Calculated properties

According to PW91, Ge5C3 (P-43m) has a bulk modulus of 103 GPa. At the r2SCAN level, Zr2HfPb3Se9 (P3m1, trigonal) shows a formation energy per atom of -1.04 eV atom⁻¹. According to LDA, a freestanding sheet of YCI (uniaxially strained by +0.75% along a shortest lattice vector) has an E_vac − E_F of 4.70 eV. At the LDA level, VTiMoNbO8 (Cm, monoclinic) shows an average volume per atom of 11.9 Å3/atom.